Crystal, Space group, Theory, Remark, "E_mix (ref. Co5Al3 and Co5In3, both Im-3m) [meV atom⁻¹]"
tetragonal Co5Al2In, I4/mmm, DFT-r2SCAN, doubtful: the cell and its end members may not have kept one structure, 60.03